Computed values

Formula; Symmetry; System; Functional; Mean atomic volume [Å³/atom]
ZrLu2CaO6; R3; -; r²SCAN; 13.7
Ti2W2Co2NiPt; Cmmm; -0.5% biaxial strain in the (001) plane; r²SCAN; 13.4
CoScSiC; Pmc2_1; -; HSE06; 13.5
Nb2SnReSe8; Cm; +0.75% uniaxial strain along [010]; rev-vdW-DF2; 22.6
WSr2O4; I4/mmm; +2% biaxial strain in the (100) plane; PBEsol; 14.3
Y2ScZn6Al6; Fmmm; -; HSE06; 18.1
WNb2TaC4; R-3m; R-3m order with 40% unlike pairs; r²SCAN; 11.0
SnZnN2; R3m; -; PET-MAD-S 1.6 (machine-learned potential); 13.6